Calculated properties

Ir(CH₃)₂F₄···Al(CH₃)₂F product complex formed by gas-phase ligand exchange between Ir(CH₃)F₅ and Al(CH₃)₃, quartet | ωB97M-V//ωB97X-D3(BJ) (remark: not checked against measurements; strong spin-orbit coupling is left out) | ΔH_298 with respect to the isolated reactants: -472.6 kJ mol⁻¹